Q: What does TPSS give for Ti2ZrHfSi4 [Pmmm, #47] (at 12 gigapascals)?
A: The N(E) within ~0.2 eV of E_F is 0.484 states/eV per atom.

Q: What does r²SCAN+D4 give for eta2-AlCu [C2/m] (+3% biaxial strain in the (001) plane)?
A: The N(E) within ~0.2 eV of E_F is 0.198 states/eV per atom.

Q: What does GGA-PBEsol give for L12 CuAu3 (remark: doubtful)?
A: The N(E) within ~0.2 eV of E_F is 0.249 states/eV per atom.

Task: estimate the revPBE result for rocksalt TiN.
Answer: N(E) within ~0.2 eV of E_F 0.406 states/eV per atom and average Fermi velocity 7.281 10⁵ m/s

Q: What does GGA-PBE give for NbO2 [P42/mnm, #136] (cell parameters taken from TiO2)?
A: The N(E) within ~0.2 eV of E_F is 0.603 states/eV per atom.

Task: estimate the GGA-PBEsol result for Pd3PtGe4 [Pm, #6] (-3% biaxial (001) strain at constant perpendicular cell length).
Answer: N(E) within ~0.2 eV of E_F 0.287 states/eV per atom, strain energy 33.03 meV per atom and half-trace of the in-plane stress tensor (compression negative) -11.73 GPa

Q: What does GGA-PBE give for TiSi [Cmmm] (+1% biaxial strain in the (010) plane, other dimensions held)?
A: The N(E) within ~0.2 eV of E_F is 0.546 states/eV per atom, the average Fermi velocity is 4.384 10⁵ m/s, the strain energy is 2.975 meV per atom and the half-trace of the in-plane stress tensor (compression negative) is 3.165 GPa.

Task: estimate the vdW-DF-cx result for ZrHf4C2N3 [Imm2, #44] (+1% equibiaxial strain in (001)).
Answer: N(E) within ~0.2 eV of E_F 0.272 states/eV per atom

Task: estimate the PBE+rVV10L result for CoRh [R-3m, #166].
Answer: N(E) within ~0.2 eV of E_F 1.495 states/eV per atom, average Fermi velocity 3.574 10⁵ m/s, spin polarization around the Fermi energy -23.32 % and maximum local spin moment 1.794 μ_B

Task: estimate the r²SCAN+rVV10 result for NbWSe3Te [P3m1].
Answer: N(E) within ~0.2 eV of E_F 0.533 states/eV per atom

Task: estimate the LDA result for inverse Heusler Mn2CoGe [F-43m].
Answer: N(E) within ~0.2 eV of E_F 0.854 states/eV per atom, average Fermi velocity 1.270 10⁵ m/s, spin polarization around the Fermi energy 92.74 % and maximum local spin moment 2.466 μ_B

Q: What does optB88-vdW give for Fe2Si [P63/mmc] (at 6 GPa)?
A: The N(E) within ~0.2 eV of E_F is 1.104 states/eV per atom, the spin polarization around the Fermi energy is -33.19 % and the maximum local spin moment is 1.946 μ_B.

Q: What does GGA-PBE give for NbLiCl3 [P63/mmc, #194] (remark: doubtful)?
A: The N(E) within ~0.2 eV of E_F is 0.469 states/eV per atom.

Task: estimate the PBE+D3 result for In2Ga [I4/mmm, #139].
Answer: N(E) within ~0.2 eV of E_F 0.407 states/eV per atom

Q: What does GGA-PBE give for MnCo2Ni [Pmm2]?
A: The N(E) within ~0.2 eV of E_F is 1.471 states/eV per atom, the average Fermi velocity is 1.855 10⁵ m/s, the spin polarization around the Fermi energy is 16.61 % and the maximum local spin moment is 2.244 μ_B.

Task: estimate the r²SCAN result for FeTi [Pm-3m, #221].
Answer: N(E) within ~0.2 eV of E_F 0.188 states/eV per atom and average Fermi velocity 5.999 10⁵ m/s